Simulation summary

Formula  Space group  Theory  Remark  Highest Γ-point phonon frequency [cm⁻¹]
Ba2LuNbO6  Fm-3m  r²SCAN  without LO-TO splitting  806